Calculated properties

When HfI4 adsorbed on a full inhibitor layer of bis(dimethylamino)dimethylsilane (bound by SiMe2(NMe2)2 + H* → SiC4H12N* + C2H7N; 1.7 per nm²), less one molecule per cell, on amorphous HfO2 with 6.7 OH per nm² (1.19 nm² cell) is calculated with transition-state theory on r²SCAN+rVV10 (remark: not checked against measurements; one patch of a glass that a learned potential made; with estimated vibrations), the Arrhenius activation energy of molecular desorption (250 °C) is 1.26 eV, the log10 of the prefactor of molecular desorption in s⁻¹ (250 °C) is 19.2, the log10 of the rate constant of molecular desorption in s⁻¹ (150 °C) is 4.2, the log10 of the rate constant of molecular desorption in s⁻¹ (250 °C) is 7.1 and the log10 of the rate constant of molecular desorption in s⁻¹ (350 °C) is 9.0. We ran transition-state theory on optB88-vdW//r²SCAN+rVV10 on TaCl5 adsorbed on a full inhibitor layer of aniline (bound by aniline → C6H6N* + ½ H2; 2.0 per nm²), less one molecule per cell, on clean (110) surface of tungsten (A = 1.48 nm² per cell) (remark: not checked against measurements; with estimated vibrations) and found that its Arrhenius activation energy of molecular desorption (400 °C) is 4.18 eV, its log10 of the rate constant of molecular desorption in s⁻¹ (250 °C) is -22.5, its log10 of the rate constant of molecular desorption in s⁻¹ (400 °C) is -13.5 and its log10 of the rate constant of molecular desorption in s⁻¹ (550 °C) is -7.8. We ran transition-state theory on HSE06-D3(BJ)//r²SCAN+rVV10 on butanethiol adsorbed on hydroxylated rutile SnO2(110), with 4.7 terminal OH and 4.7 bridging OH per nm² (A = 1.29 nm² per cell) (remark: not checked against measurements; sensitive to the slab's thickness) and found that its Arrhenius activation energy of molecular desorption (250 °C) is 0.60 eV, its log10 of the rate constant of molecular desorption in s⁻¹ (150 °C) is 9.9, its log10 of the rate constant of molecular desorption in s⁻¹ (250 °C) is 11.3, its log10 of the rate constant of molecular desorption in s⁻¹ (350 °C) is 12.2 and its log10 of the rate constant of molecular desorption in s⁻¹ (450 °C) is 12.9. When (1-ethyl-1,4-cyclohexadiene)(ethylbenzene)ruthenium adsorbed on a full inhibitor layer of butylphosphonic acid (bound by BuPO3H2 + OH* → PC4H10O3* + H2O; 3.4 per nm²) on a-SiO2 (4.1 OH/nm²) (A = 1.45 nm² per cell) is calculated with transition-state theory on HSE06-D3(BJ)//r²SCAN+rVV10 (remark: not checked against measurements; one patch of a glass that a learned potential made; the slab has a lower form; with estimated vibrations), the Arrhenius activation energy of molecular desorption (250 °C) is 0.75 eV, the log10 of the rate constant of molecular desorption in s⁻¹ (150 °C) is 10.2, the log10 of the rate constant of molecular desorption in s⁻¹ (250 °C) is 11.9 and the log10 of the rate constant of molecular desorption in s⁻¹ (350 °C) is 13.0. We ran transition-state theory on ωB97M-V//r²SCAN+rVV10 on bis(tert-butylimido)bis(dimethylamido)molybdenum adsorbed on a full inhibitor layer of acetic acid (bound by AcOH + NH2* → C2H3O2* + NH3; 4.3 per nm²), less one molecule per cell, on amorphous Si3N4 with 4.3 NH2 and 4.3 NH per nm² (1.16 nm² cell) (remark: not checked against measurements; one patch of a glass that a learned potential made; the slab has a lower form; with estimated vibrations) and found that its Arrhenius activation energy of molecular desorption (250 °C) is 1.00 eV, its log10 of the rate constant of molecular desorption in s⁻¹ (150 °C) is 7.8, its log10 of the rate constant of molecular desorption in s⁻¹ (250 °C) is 10.1 and its log10 of the rate constant of molecular desorption in s⁻¹ (350 °C) is 11.6. When H2 adsorbed on a full inhibitor layer of (dimethylamino)trimethylsilane (bound by SiMe3(NMe2) + H* → SiC3H9* + C2H7N; 2.7 per nm²) on a-Al2O3 (7.2 OH/nm²) (A = 1.11 nm² per cell) is calculated with transition-state theory on r²SCAN+rVV10 (remark: this method missed its lab check on layers' densities and losses; one patch of a glass that a learned potential made; the slab has a lower form), the Arrhenius activation energy of molecular desorption (250 °C) is 0.01 eV, the log10 of the prefactor of molecular desorption in s⁻¹ (250 °C) is 12.6, the log10 of the rate constant of molecular desorption in s⁻¹ (150 °C) is 12.4, the log10 of the rate constant of molecular desorption in s⁻¹ (250 °C) is 12.4, the log10 of the rate constant of molecular desorption in s⁻¹ (350 °C) is 12.5 and the log10 of the rate constant of molecular desorption in s⁻¹ (450 °C) is 12.4. When MoO2Cl2 adsorbed on a full inhibitor layer of ethanol (bound by EtOH + OH* → C2H5O* + H2O; 4.7 per nm²) on a-Ta2O5 (4.7 OH/nm²) (A = 1.27 nm² per cell) is calculated with transition-state theory on optB88-vdW//r²SCAN+rVV10 (remark: not checked against measurements; one patch of a glass that a learned potential made; the slab has a lower form; with estimated vibrations), the Arrhenius activation energy of molecular desorption (400 °C) is 0.89 eV, the log10 of the rate constant of molecular desorption in s⁻¹ (250 °C) is 10.3 and the log10 of the rate constant of molecular desorption in s⁻¹ (400 °C) is 12.2. We ran transition-state theory on rev-vdW-DF2//r²SCAN+rVV10 on MoO2Br2 adsorbed on a full inhibitor layer of acetic acid (bound by AcOH → C2H3O* + O* + ½ H2; 3.9 per nm²) on bare Mo(110) (1.54 nm² cell) (remark: not checked against measurements; with estimated vibrations) and found that its Arrhenius activation energy of molecular desorption (400 °C) is 1.60 eV, its log10 of the rate constant of molecular desorption in s⁻¹ (250 °C) is 2.7, its log10 of the rate constant of molecular desorption in s⁻¹ (400 °C) is 6.2 and its log10 of the rate constant of molecular desorption in s⁻¹ (550 °C) is 8.4. When MoO2Cl2 adsorbed on a full inhibitor layer of (dimethylamino)trimethylsilane (bound by SiMe3(NMe2) → SiC3H9* + C2H6N*; 1.3 per nm²), less one molecule per cell, on clean C54-TiSi2(001) (A = 1.57 nm² per cell) is calculated with transition-state theory on r²SCAN+rVV10 (remark: not checked against measurements; the slab has a lower form; with estimated vibrations), the Arrhenius activation energy of molecular desorption (400 °C) is 5.39 eV, the log10 of the prefactor of molecular desorption in s⁻¹ (400 °C) is 17.9, the log10 of the rate constant of molecular desorption in s⁻¹ (250 °C) is -34.1, the log10 of the rate constant of molecular desorption in s⁻¹ (400 °C) is -22.5 and the log10 of the rate constant of molecular desorption in s⁻¹ (550 °C) is -15.2. When HfCl4 adsorbed on amorphous WO3 with 4.1 OH per nm² (a model of tungsten's native oxide) (1.46 nm² cell) is calculated with transition-state theory on optB88-vdW//r²SCAN+rVV10 (remark: not checked against measurements; one patch of a glass that a learned potential made), the Arrhenius activation energy of molecular desorption (250 °C) is 1.13 eV, the log10 of the rate constant of molecular desorption in s⁻¹ (150 °C) is 3.8, the log10 of the rate constant of molecular desorption in s⁻¹ (250 °C) is 6.4, the log10 of the rate constant of molecular desorption in s⁻¹ (350 °C) is 8.1 and the log10 of the rate constant of molecular desorption in s⁻¹ (450 °C) is 9.4. When Mo(C6H6)2 adsorbed on Cu2O(100) with a bridging OH density of 5.6 nm⁻², as a model of the native oxide on Cu (A = 1.43 nm² per cell) is calculated with transition-state theory on optB88-vdW//r²SCAN+rVV10 (remark: not checked against measurements; a structure isn't fully relaxed), the Arrhenius activation energy of molecular desorption (250 °C) is 0.83 eV, the log10 of the rate constant of molecular desorption in s⁻¹ (150 °C) is 6.6, the log10 of the rate constant of molecular desorption in s⁻¹ (250 °C) is 8.5, the log10 of the rate constant of molecular desorption in s⁻¹ (350 °C) is 9.8 and the log10 of the rate constant of molecular desorption in s⁻¹ (450 °C) is 10.7. We ran transition-state theory on rev-vdW-DF2//r²SCAN+rVV10 on WCl5 adsorbed on a full inhibitor layer of butanethiol (bound by BuSH → C4H9S* + ½ H2; 5.6 per nm²), less one molecule per cell, on bare TiN(100) (1.78 nm² cell) (remark: not checked against measurements; its electronic state is in doubt; the reference layer relaxed to a lower form; with estimated vibrations) and found that its Arrhenius activation energy of molecular desorption (400 °C) is 0.55 eV, its log10 of the rate constant of molecular desorption in s⁻¹ (250 °C) is 11.6 and its log10 of the rate constant of molecular desorption in s⁻¹ (400 °C) is 12.9.